Simulation summary

crystal  space group  theory  result
tetragonal CdBe2Te3  P42/mnm, No. 136  r²SCAN+rVV10  net magnetization 0.0 μB per atom
tetragonal Li2Mn2GeAs  P4mm, No. 99  DFT (r2SCAN)  ΔEf -0.5 eV atom⁻¹